Calculated properties

| compound | symmetry | case | theory | result | expt. |
|---|---|---|---|---|---|
| CIn$_2$KP | P4mm, #99 | ε$_{biax}$ = -2.25% in the (110) plane | DFT (r2SCAN) | cell parameter a 4.273 Å; c lattice constant 6.748 Å; crystallographic density D$_x$ 4.203 g/cc; average distance from each atom to its closest neighbor 2.475 Å; distance from phosphorus to the closest atom in its first coordination shell 2.695 Å; longest P–neighbour distance in the first coordination sphere 2.695 Å | - |
| AlC$_2$Ta$_3$ MAX phase | - | - | DFT-PBEsol | cell parameter a 3.077 Å; c lattice constant 19.16 Å; crystallographic density D$_x$ 12.56 g/cc; average distance from each atom to its closest neighbor 2.293 Å | a = 3.09, c = 19.16 Å, density = 12.2 g/cm³ (theoretical density from lattice parameters) |
| HfSeTe | P$\bar{6}$m2, #187 | ε$_{biax}$ = -0.5% in the (0001) plane | rev-vdW-DF2 | cell parameter a 3.724 Å; c lattice constant 13.55 Å; crystallographic density D$_x$ 7.861 g/cc; average distance from each atom to its closest neighbor 2.795 Å; distance from hafnium to the closest atom in its first coordination shell 2.716 Å; longest Hf–neighbour distance in the first coordination sphere 2.874 Å | - |
| CMoW | P3m1, #156 | -3% axial strain in the [1$\bar{1}$00] direction | DFT-PBEsol | cell parameter a 2.966 Å; c lattice constant 4.688 Å; crystallographic density D$_x$ 13.34 g/cc; average distance from each atom to its closest neighbor 2.085 Å; distance from molybdenum to the closest atom in its first coordination shell 2.082 Å; longest Mo–neighbour distance in the first coordination sphere 2.102 Å | - |